Simulation summary

hybrid DFT (HSE06) run on BN [No. 216], silicon incorporated on the boron sublattice complexed with a nitrogen-site vacancy (SiB–VN), charge -1, spin 1/2, about C1 symmetry, nucleus: B with 4 N at 1.54 to 1.57 Å, 2.48 Å from the atom with the most spin (remark: in a test radical the isotropic part was over 25% off the all-electron value) finished: smallest-magnitude ¹¹B A-tensor principal component = 10.3 MHz, intermediate-magnitude principal value of the ¹¹B hyperfine tensor = 10.7 MHz, ¹¹B principal hyperfine component A_zz (largest in magnitude) = 15.9 MHz, core-polarization correction to the ¹¹B Fermi-contact hyperfine coupling = -1.39 MHz